amorphous HfO2 with a surface OH density of 6.7 nm⁻², surface Hf atom (bonded to 6 O, and to Cl of the adsorbate; 3.1 Å below the adsorbate-free surface's top heavy atom) beside intact adsorbed InCl3, coverage 0.84 per nm² | r2SCAN on r2SCAN+rVV10 geometries (remark: one small patch, and a learned potential made the glass) | Bader charge of Hf (ground state) 2.66 e | Bader charge of Hf (with the core hole, counting its charge) 2.79 e
clean (0001) surface of cobalt, Hf atom (bonded to 4 Br, and to 3 Co of the surface) of intact adsorbed HfBr4, coverage 1.19 per nm² | r2SCAN on r2SCAN+rVV10 geometries | Bader charge of Hf (ground state) 1.84 e | Bader charge of Hf (with the core hole, counting its charge) 1.48 e | local spin moment of Hf (ground state) -0.48 μB | local spin moment of Hf (with the core hole) -0.79 μB | adsorbate's gain of Bader electrons with the core hole (which overstates the charge transfer) 1.17
amorphous SiO2 with 4.1 F atoms/nm², Hf atom (bonded to 4 N, and to O of the surface) of intact adsorbed Hf(NEt2)4, coverage 0.69 per nm² | r2SCAN on r2SCAN+rVV10 geometries (remark: one small patch, and a learned potential made the glass; the surface is metastable, as it has a lower form) | Bader charge of Hf (ground state) 2.36 e | Bader charge of Hf (with the core hole, counting its charge) 2.35 e | adsorbate's gain of Bader electrons with the core hole (which overstates the charge transfer) 0.11
monoclinic HfO2(010) sandwiched between Pt(111) electrodes, Hf atom (bonded to 5 O at 1.98 to 2.24 Å and 2 Pt at 3.03 to 3.06 Å; 3.6 Å from the defect's centre; 3.0 Å into the monoclinic HfO2(010) from the electrode's outer plane) at C on O's site (1.3 Å outside the electrode's outer plane) in a stack | r²SCAN (remark: one small model of the interface; atoms move off their sites) | Bader charge of Hf (ground state) 2.57 e | gain of electrons on the atom with a core hole (in the bands within about 1 eV of the Fermi level) 0.18
Pt (Fm-3m), Hf substituting for Pt at the unstable stacking fault for 1/6[11-2] slip on (111) | r²SCAN | Bader charge of Hf (on the site nearest the fault plane) 2.00 e | distance from Hf to its nearest atom (on the site nearest the fault plane) 2.763 Å | Bader charge of Hf (far from the fault) 2.00 e | distance from Hf to its nearest atom (far from the fault) 2.774 Å | relaxation volume (far from the fault) 3.5 Å³
interstitial Hf in amorphous Ti42Si8N50, relaxed from the largest voids, mean over sites | r²SCAN (remark: a learned potential made the glass) | Bader charge of Hf (at rest) 2.00 e | Bader volume of Hf (at rest) 12.2 Å³ | magnetic moment of Hf (at rest) 0 μB | distance from Hf to its nearest atom (at rest) 2.11 Å
interstitial Hf in amorphous W64B20N16, relaxed from the largest voids, mean over sites | r²SCAN (remark: a learned potential made the glass) | Bader charge of Hf (at the easiest hop's saddle) 1.71 e | Bader volume of Hf (at the easiest hop's saddle) 12.6 Å³ | magnetic moment of Hf (at the easiest hop's saddle) 0 μB | distance from Hf to its nearest atom (at the easiest hop's saddle) 2.08 Å
RhSi (Pnma), Hf diffusion by exchange with a vacancy, on Rh's site, paired with a vacancy of Rh, axes b < a < c | r²SCAN | Bader charge of Hf (in the lowest state) 1.65 e | magnetic moment of Hf (in the lowest state) 0 μB | relaxation volume (in the lowest state) 2.9 Å³ | shortest Hf-Si distance (in the lowest state) 2.62 Å | shortest Hf-Rh distance (in the lowest state) 2.75 Å